Computed values

SrZrAs2O8 (C2/m, No. 12), at 4 GPa by DFT-r2SCAN → cell parameter a 8.026 Å, lattice constant b 5.574 Å, lattice parameter c 7.457 Å, crystallographic density D_x 4.557 g/cm3, mean distance to the closest neighbouring atom 1.776 Å, shortest Zr–neighbor distance in the first coordination shell 2.034 Å
KGaGe (P6_3/mmc, No. 194) by DFT (LDA) → volume 26.3 A^3/atom
LuTaN2O (Fmm2) by DFT-r2SCAN (remark: doubtful) → hole effective mass (harmonic mean over directions) 1.034 m_e
Li2BaHfO4 (I-42m, No. 121) by PBEsol+U (remark: without LO-TO splitting) → highest-frequency Γ mode without LO–TO splitting 691 cm⁻¹
Ti6SiAs (Pm-3, No. 200) by DFT-PBEsol → Hill-averaged Poisson ratio 0.312, longitudinal wave velocity of the polycrystalline aggregate 6.394 km s⁻¹, transverse acoustic velocity v_T in polycrystalline form 3.343 km s⁻¹, Debye temperature from elastic wave velocities 450.1 K
HgZn7S4Se4 (P3m1, No. 156) by PET-OMat-S (machine-learned potential) → volume 22.7 A^3/atom
In5AlP3As3 (P3m1, No. 156) by DFT-HSE06 → E_f -0.38 eV per atom
CoGe2 (Fm-3m, No. 225) by SCAN → DOS near E_F (about ±0.2 eV) 0.422 states/eV per atom, Fermi-surface average of v_F 6.476 10⁵ m/s
GePb2C2Sn (I-4m2, No. 119) by DFT-HSE06 → DOS near E_F (about ±0.2 eV) 0.362 states/eV per atom
BaSrCaS3 (C2/m, No. 12) by DFT-r2SCAN (remark: doubtful) → conduction-band effective mass 0.44 m_e
ZrRuGa (Imma) by DFT-r2SCAN → volume 16.5 A^3/atom
HfNbTa2Ge2 (Cmcm, No. 63), at 2.5 GPa by DFT-PBEsol → volume 17.2 A^3/atom
In2Se (C2/m) by PET-OMat-S (machine-learned potential) → lowest zone-center optical phonon frequency (negative if imaginary) 24.48 cm⁻¹
Ga2STe2 (Imm2, No. 44), at 2 GPa by DFT-PBEsol → volume 26.2 A^3/atom
FeCd2Ag (P4/mmm), +1% biaxial strain in the (001) plane by HSE12s (remark: doubtful; without LO-TO splitting) → highest-frequency Γ mode without LO–TO splitting 164 cm⁻¹
BaSr2MgSi2O8 (P-3m1, No. 164) by MACE-MPA-0 (machine-learned potential) → volume 13.5 A^3/atom